With HSE06 hybrid DFT, we obtain for a Sc-for-Zr substitution (ScZr) in monoclinic zirconium oxide (charge +1, spin 1, about C1 symmetry, nucleus: O with 3 Zr at 2.05 to 2.22 Å, 4.08 Å from the atom with the most spin) (remark: a lower, rearranged state exists) a ¹⁷O A-tensor eigenvalue of smallest magnitude of -0.93 MHz, a ¹⁷O HFC principal value Aii (second largest in magnitude) of -1.27 MHz, a ¹⁷O HFC principal value Aii (greatest in magnitude) of -25.7 MHz and a core-polarization contribution to the ¹⁷O isotropic hyperfine coupling constant of 6.93 MHz.